Computed values

[transition-state theory on rev-vdW-DF2//r2SCAN+rVV10 (no better than guessing on published processes)] bare Co(0001) against SiOCH (modelled by methylated amorphous SiO2 with 2.8 Si-CH3 and 1.4 OH per nm²), initial uptake of bis(ethylcyclopentadienyl)ruthenium after the inhibitor aniline (100 Pa; a layer with a one-molecule gap in each cell wherever it stays), gas-phase precursor at a pressure of 10 Pa (remark: this method missed its lab check on sticking probabilities; first steps on ideal surfaces, not a film's selectivity; one patch of a glass that a learned potential made; the limits are for a further step that takes 1 s or no time; the slab may have a lower form; this approach missed its lab check on selectivity; uptake on Co(0001) may be too high; uptake on SiOCH is rough): lower estimate of log10 of the relative uptake rate, Co(0001) vs. SiOCH, at T = 150 °C = 19.1, maximum log10 ratio of uptake rates, Co(0001) over SiOCH, at 150 °C (upper bound) = 22.0